First-principles data

formula	space group	case	method	result
Ti3AlC	Pm-3m	-	LAK	density of states within about 0.4 eV of the Fermi level 0.619 states/eV per atom
tetragonal Th-Al compound Th2Al	No. 140	-	PBEsol	energy of formation -0.2 eV/atom
NaLiB2O4	Pc	-	PBEsol	mean electron mass 0.57 m_e
MnP-type platinum silicide	-	neutral Si antisite on the Pt site, calculated in a cell of 32 atoms	r2SCAN	density of states within about 0.4 eV of the Fermi level 0.266 states/eV per atom